Calculated properties

With r2SCAN meta-GGA, we obtain for an In atom (bonded to 6 O at 2.08 to 2.39 Å) in amorphous indium-gallium oxide (2:1 In:Ga) (no defects, quench #3) (remark: such values missed their lab check, which had only other elements; a learned potential made the glass) a ¹¹⁵In NQCC (C_Q) of -139 MHz and a quadrupolar asymmetry of 0.74. Calculations on an In atom (bonded to 5 O; to 6 O without the defect; 3.42 Å from the defect) at interstitial H (charge -1; as a hydroxyl; nearest metals In at 2.5 Å, In at 2.7 Å, In at 2.8 Å, In at 2.9 Å and In at 2.9 Å) in In2O3 with an amorphous structure with LAK on r²SCAN geometries (remark: such values missed their lab check, which had only other elements; a learned potential made the glass; it may ionize in a larger cell; metals trap two of the electrons, and in HSE06 such forms are almost never as stable as charge +1; includes a lasting rearrangement of the glass; the sign means little, as η is near 1) yield a ¹¹⁵In NQCC (C_Q) of -179 MHz.